Computed values

PBEsol run on CaCu₄Li in Cmmm, orthorhombic, +1% (100) biaxial strain finished: DOS within ~0.2 eV of E_F = 0.397 states/eV per atom